DFT results

With harmonic transition-state theory on r²SCAN+rVV10//rev-vdW-DF2, we obtain for the reaction CHC(CF<sub>3</sub>)O* + O* → CC(CF<sub>3</sub>)O* + OH* on the Rh(100) surface (remark: the same calculation in rev-vdW-DF2 missed its lab check on barriers) a log10 of the forward rate constant in site⁻¹ s⁻¹ at 200 °C and unit coverages of 3.6, a log10 of the forward rate constant in site⁻¹ s⁻¹ at 300 °C and unit coverages of 5.2, a log10 of the forward rate constant in site⁻¹ s⁻¹ at 400 °C and unit coverages of 6.3 and a log10 of the reverse rate constant in s⁻¹ at 300 °C, per site at unit coverages of 7.1. With harmonic transition-state theory on RPBE//rev-vdW-DF2, we obtain for IrF* → Ir* + F* on N-precovered Ir(111) (3.9 N/nm²) (surface cell area 1.03 nm²) a log10(k<sub>f</sub>/s⁻¹) at 200 °C of -4.9, a log10(k<sub>f</sub>/s⁻¹) at 300 °C of -1.9, a log10(k<sub>f</sub>/s⁻¹) at 400 °C of 0.3 and a log10 of the reverse rate constant in s⁻¹ at 300 °C, per site at unit coverages of 9.2. With harmonic transition-state theory on optB88-vdW//rev-vdW-DF2, we obtain for the reaction (CH3)3CNH2* → (CH3)3CNH* + H* on Mo(110) precovered with 1.7 C6H6 per nm² (1.75 nm² cell) (remark: the same calculation in rev-vdW-DF2 missed its lab check on clean surfaces' barriers; may be too fast, as any rise to the separated fragments isn't counted) a log10(k<sub>f</sub>/s⁻¹) at 200 °C of 5.9, a log10(k<sub>f</sub>/s⁻¹) at 300 °C of 7.1 and a log10(k<sub>f</sub>/s⁻¹) at 400 °C of 7.9. Calculations on the reaction CH<sub>3</sub>CH<sub>2</sub>I* → CH<sub>3</sub>CHI* + H* on Ru(0001) precovered with 1.3 COD per nm² (1.59 nm² cell, cod: 1,5-cyclooctadiene) with harmonic transition-state theory on RPBE//rev-vdW-DF2 (remark: a lower path, on which other bonds change too, may exist; may be too fast, as any rise to the separated fragments isn't counted; a reactant or product has no intact minimum; further bonds break past the saddle) yield a log10(k<sub>f</sub>/s⁻¹) at 200 °C of 3.4, a log10(k<sub>f</sub>/s⁻¹) at 300 °C of 5.0 and a log10(k<sub>f</sub>/s⁻¹) at 400 °C of 6.1.